Computed values

DFT-LDA predicts that Zr6PtCu in Pm-3 has a near-Fermi-level density of states (DOS, window half-width ≈ 0.2 eV) of 1.282 states/eV per atom.
r2SCAN meta-GGA predicts that Y2SSe2 in Immm has a calculated band gap of 1.49 eV.